Simulation summary

With ωB97X-D3(BJ), we obtain for the product complex of the gas-phase ligand exchange IrF6 + Zn(C2H5)2 → Ir(C2H5)F5 + Zn(C2H5)F (quartet) a d(Ir–F) for the bond broken by the reaction of 4.79 Å, an Ir-F Mayer bond order (bond broken by the reaction) of 0.00, a d(Zn–C) for the bond broken by the reaction of 4.84 Å, a Zn-C Mayer bond order (bond broken by the reaction) of 0.00, an Ir-C bond distance (bond that forms during the reaction) of 2.04 Å and an iridium-carbon bond order from Mayer analysis for the bond that the reaction forms of 0.96.